Computed values

## 4-atom molybdenum nucleus on the surface of monolayer MoTe$_{2}$, most stable cluster geometry obtained, surface reaction not included
PBEsol results
remark: the same calculation in r2SCAN+rVV10 missed its lab check; rests on an intact structure that is metastable against reacting with the surface
E_2 + E_2 − E$_{N}$ (adsorbed clusters, N the total number of atoms): 3.66 eV

## Ir 4-mer on Si(111) with a complete CH$_{3}$ termination of one CH$_{3}$ on every top Si atom, most stable cluster geometry obtained, surface reaction not included
HSE06+D3(BJ)//r2SCAN+rVV10 results
remark: the same calculation in r2SCAN+rVV10 missed its lab check; rests on an intact structure that is metastable against reacting with the surface
E_2 + E_2 − E$_{N}$ (adsorbed clusters, N the total number of atoms): 4.03 eV